DFT results

α-cristobalite SiO₂(101) surface with 4.9 single silanol groups per nm², O atom (in C4H11O3Si; bonded to C and Si) of the adsorbed product of the step O-Si(OEt)3* + H2O → O-Si(OH)(OEt)2* + EtOH (earlier: Si(OEt)4 binds at O-H and loses OEt as EtOH), 0.61 nm⁻² coverage by r2SCAN ΔSCF on r2SCAN+rVV10 geometries (remark: its lab check passed, but had no case like this; the product may have lower forms) => O 1s core ionization energy (relative to the vacuum level of the surface with no adsorbate, calibrated using one experimental peak) 537.93 eV, O 1s core-level shift with respect to the substrate line -0.04 eV, O 1s XPS shift due to initial-state effects, measured from the substrate's own peak -0.19 eV, O 1s XPS shift due to final-state effects, measured from the substrate's own peak 0.15 eV
hydroxyl-covered monoclinic HfO₂(1̄11) with OH densities of 2.3 nm⁻² (terminal) and 2.3 nm⁻² (bridging), surface O atom (bonded to H and Hf, and to Si of the adsorbate; 0.2 Å above the adsorbate-free surface's top heavy atom) beside intact adsorbed Si(nPr)Cl3, 0.76 nm⁻² coverage by PBEsol ΔSCF on r2SCAN+rVV10 geometries (remark: its lab check passed, but had no case like this; at best metastable, as a reacted form is lower) => O 1s core ionization energy (relative to the vacuum level of the surface with no adsorbate, calibrated using one experimental peak) 538.06 eV, O 1s core-level shift with respect to the substrate line 2.71 eV
amorphous Al₂O₃ bearing 7.2 OH groups per square nanometer, surface O atom (bonded to H and 2 Al; donating an H bond to O; 2.5 Å below the adsorbate-free surface's top heavy atom) beside intact adsorbed AlHMe2, 0.90 nm⁻² coverage by HSE06 ΔSCF on r2SCAN+rVV10 geometries (remark: its lab check passed, but had no case like this; one small patch, and a learned potential made the glass; the surface is metastable, as it has a lower form; a bond of the surface opens) => O 1s core ionization energy (relative to the vacuum level of the surface with no adsorbate, calibrated using one experimental peak) 537.97 eV, O 1s core-level shift with respect to the substrate line 1.98 eV